Simulation summary

Crystal & Case & Method & Remark & Segregation energy at the most stable site, relative to a substitutional site in bulk RhAl (negative = favorable segregation) [eV] \\
\hline
substitutional Al on the Rh site at the Σ3 (111)[1-10] symmetric tilt grain boundary of CsCl-type RhAl & one antisite atom per 0.61 nm² & DFT (r2SCAN) & not checked against measurements; the antisite atom relaxes over 1 Å off that site & -1.80 \\